DFT results

1. orthorhombic Mg3ZnY2Si4 (Fmmm): DFT-r2SCAN calculated band gap 0.00 eV
2. orthorhombic SO2 (Aea2), under 2 GPa: rev-vdW-DF2 calculated band gap 2.19 eV
3. trigonal In2GaN3 (P-3m1), using the Sc2GaN3 cell parameters: PBEsol0 calculated band gap 2.35 eV
4. antifluorite Mg2Si, ε_biax = +1% in the (110) plane: r²SCAN0 calculated band gap 1.30 eV [expt.: unstrained Mg2Si (cubic, Fm-3m): band gap = 0.77 eV]